DFT results

We ran r²SCAN on HSE06 geometries on a nearest-neighbor Ga_{Al}–Zn_{Al} pair in wurtzite AlN in P6_3mc, no. 186 (charge +1, spin 1, about Cs symmetry, nucleus: N with 2 Al at 1.90 Å, 1 Ga at 1.98 Å and 1 Zn at 2.11 Å, 3.25 Å from the atom with the most spin) (remark: in a test radical the isotropic part was over 25% off the all-electron value) and found that its ¹⁴N Fermi contact hyperfine constant is 14.8 MHz and its dipolar hyperfine coupling T of ¹⁴N (A∥ = A_iso + 2T) is 11.2 MHz.